Computed values

crystal & symmetry & case & functional & remark & result \\
\hline
MnZn2O3 & Cc & selenium replacing oxygen (SeO) (site 1 of 3), substitution level 1/18 & HSE06 hybrid DFT & - & calculated widest gap near the Fermi level 1.466 eV; calculated gap between filled and empty levels 1.466 eV; net spin moment of the cell 0.000 μB; largest spin moment on one atom 4.241 μB \\
indium arsenate (InAsO4) & Cmcm & neutral indium vacancy (VIn), 36-site supercell & RS-DDH & - & calculated gap between filled and empty levels 1.834 eV; net spin moment of the cell 3 μB; largest spin moment on one atom 0.757 μB \\
ThCr2Si2-type TbFe2Ge2 & - & (100) surface, 5.9 Å thick & DFT (PBEsol) & - & net moment 1.88 μB per atom \\
Ba2TlNbO6 & I4/m & magnesium replacing thallium (MgTl), substitution level 1/4 & MACE-MPA-0 (machine-learned potential) & - & substitution energy -4.07 eV \\
Ca3Mg2In2 & Immm & (010) surface, 10.0 Å thick & HSE12s & - & work function 3.52 eV \\
Ba2CuN2 & I4/mmm & - & HSE12s & - & calculated band gap 0.00 eV \\
SrCa2Al & P4mm & (110) surface, 10.9 Å film & AM05 & doubtful: it includes the strain energy of another functional's geometry & surface energy 0.66 J/m² \\
BaCoSO & P21/m & Na substituting for Ba, 1 in 8 & BEEF-vdW & - & calculated gap between filled and empty levels 0.034 eV \\
B20 NiSi & P213 & Ru substituting for Si, 1 in 16 & PET-OMat-S (machine-learned potential) & - & substitution energy -1.21 eV \\
CaSnSe2 & P4/mmm & - & r2SCAN meta-GGA & - & lattice constant a 4.234 Å; lattice constant c 5.995 Å; density 4.894 g/cm³; mean distance to the nearest neighbour 2.994 Å; mean distance from Se to its 6 nearest neighbours 2.995 Å \\
MgScPd4Sn2 & R-3m & neutral Sn vacancy, 32-atom cell & GAM & - & density of states within about 0.4 eV of the Fermi level 0.440 states/eV per atom \\
Y5Hf3N8 & R-3m & neutral Hf interstitial, 32-atom cell, from the pure elements & TM & doubtful: it includes the strain energy of another functional's geometry & defect formation energy 11.38 eV \\
La2AuCu & - & thin (110)-oriented layer, ~8 Å thick, indexed on the ordered crystal's axes & mBEEF & - & density of states within about 0.2 eV of the Fermi level 0.911 states/eV per atom \\
zinc metagermanate ilmenite & - & gold replacing germanium (AuGe), substitution level 1/8 & vdW-DF-cx & - & net spin moment of the cell 0.999 μB; largest spin moment on one atom 0.361 μB \\
Ti5Ru8Al3 & P2/m & neutral Ti vacancy (next to 1 Al, 8 Ru and 5 Ti), 32-atom cell & HSE06 hybrid DFT & - & density of states within about 0.4 eV of the Fermi level 0.408 states/eV per atom \\
TaSn2 & P6422 & (0001) surface, 9.8 Å thick & HSE06 hybrid DFT & - & work function 4.31 eV \\
Ca5InGa2 & Fmmm & neutral indium on the calcium site (InCa) (14-fold site), supercell size: 32 atoms, reference: pure elements & HSE06 hybrid DFT & doubtful: it includes the strain energy of another functional's geometry & defect formation energy -0.21 eV \\
Sn2AsTe & R3m & germanium replacing arsenic (GeAs), substitution level 1/7 & PET-MAD-S 1.6 (machine-learned potential) & - & substitution energy 0.70 eV \\
Cr3Si-type Mo3Al & - & tin replacing aluminum (SnAl), substitution level 1/8 & DFT (PBEsol) & - & density of states within about 0.4 eV of the Fermi level 0.461 states/eV per atom \\
Na2LaSbTe4 & P2/m & iodine replacing tellurium (ITe) (next to 1 La, 3 Na and 2 Sb), substitution level 1/16 & r2SCAN meta-GGA & - & lattice constant a 7.863 Å; lattice constant b 4.633 Å; lattice constant c 7.896 Å; mean distance from the doped site to its 6 nearest neighbours 3.380 Å; change in volume per atom 1.629 % \\
Ta3NbP4 & Imm2 & neutral phosphorus vacancy (VP) (next to 2 Nb and 4 Ta), 32-site supercell & DFT (PBEsol) & - & density of states within about 0.4 eV of the Fermi level 0.294 states/eV per atom \\
Sc3Co2Pd & P4/mmm & - & SevenNet-0 (machine-learned potential) & - & shear modulus (Hill average) 25.40 GPa; Young's modulus (Hill average) 71.59 GPa; elastic constant C11 161.0 GPa; elastic constant C12 114.7 GPa; elastic constant C13 119.5 GPa; elastic constant C33 155.7 GPa \\
Sr2ZnPAs & Cmc21 & (110) surface, 4.1 Å thick & optB88-vdW & - & electron affinity 2.46 eV \\
Ta4CS5 & C2/m & (100) surface, 7.3 Å thick & MS1 & doubtful: it includes the strain energy of another functional's geometry & surface energy 0.17 J/m² \\
Zr2Ru3PdSi3 & Amm2 & (010) surface, 5.4 Å thick & r2SCAN+D3(BJ) & - & density of states within about 0.2 eV of the Fermi level 0.730 states/eV per atom \\
beta-NaFeO2-type magnesium silicon nitride & - & vanadium replacing silicon, substitution level 1/8 & DFT-LDA & - & net spin moment of the cell 1 μB; largest spin moment on one atom 0.885 μB \\
AlGaS2Te & Cm & - & BEEF-vdW & - & volume 25.9 Å³ per atom \\
ZnAl4GeN6 & Cm & neutral Zn-on-Al antisite (site 2 of 2), 36-atom cell, from the pure elements & DFT (PBEsol) & - & defect formation energy 4.34 eV \\
Ni2GaSi & P4/mmm & palladium replacing nickel (PdNi), substitution level 1/16 & r2SCAN meta-GGA & - & lattice constant a 2.799 Å; lattice constant c 5.932 Å; mean distance from the doped site to its 13 nearest neighbours 2.648 Å; change in volume per atom 1.865 % \\
AuTlBr4 & C2/m & 2D sheet, 4 monolayers & SG4 & - & ionization potential 6.46 eV \\
Ga2AlPAs2 & Imm2 & - & PET-OMat-S (machine-learned potential) & - & energy of formation -0.41 eV per atom \\
Sr5Cu2O8 & I4/mmm & neutral oxygen vacancy (VO), supercell size: 45 atoms, reference: pure elements & MACE-MPA-0 (machine-learned potential) & - & defect formation energy 2.27 eV \\